Calculated properties

low quartz (SiO<sub>2</sub>), As<sub>Si</sub>–H<sub>i</sub> complex, charge +1, spin 1/2, about C1 symmetry, nucleus: Si with 4 O at 1.60 to 1.65 Å, 3.19 Å from the atom with the most spin / HSE06 hybrid DFT (remark: this charge is never the stable one) / Voronoi spin population of the atom: 0.005 electrons / atomic s spin population ρ<sub>s</sub> (PAW sphere): 0.002 electrons / PAW-sphere p spin population of the atom: 0.003 electrons / d-orbital spin population in the atom's PAW sphere: 0.001 electrons
monoclinic HfO<sub>2</sub> (space group P2<sub>1</sub>/c), F<sub>i</sub>–H<sub>i</sub> complex, charge -1, spin 1/2, about C1 symmetry, nucleus: Hf with 7 O at 2.05 to 2.22 Å, 3.39 Å from the atom with the most spin / DD-PBE0 on HSE06 geometries (remark: this charge is never the stable one) / Voronoi spin population of the atom: 0.029 electrons
diamond cubic Si (space group Fd-3m), Sn on Si's site next to interstitial N, charge 0, spin 1/2, about Cs symmetry, nucleus: Sn with 4 Si at 2.55 to 2.64 Å, part of the defect, 3.22 Å from the atom with the most spin / r2SCAN on HSE06 geometries (remark: sensitive to the k-mesh) / Voronoi spin population of the atom: 0.027 electrons
4H-SiC (space group P63mc), Cl on C's site, 4H polytype, charge +2, spin 1/2, on the hexagonal site of C, about Cs symmetry, nucleus: Si with 4 C at 1.89 to 1.91 Å and 1 Si at 2.63 Å, 2.63 Å from the atom with the most spin / PBEsol on HSE06 geometries / Voronoi spin population of the atom: 0.044 electrons